crystal & case & method & remark & Bader charge on the kicked Si atom before the kick [e] & average QTAIM charge of the Si atoms directly bonded to it before the impulse [e] \\
\hline
(111)-oriented Si slab with each top Si atom singly terminated by Cl & recoil ejection of SiCl from the surface, kick 50° from the outward normal at a random open azimuth to the group SiCl as a whole, which has 3 Si-Si bonds to the surface and whose Si lies 2.06 Å below the highest atom, 1.15 nm² cell at 0 K & DFT-r2SCAN & Bader's method divides the host's own bonds unreliably & 0.76 & 0.01 \\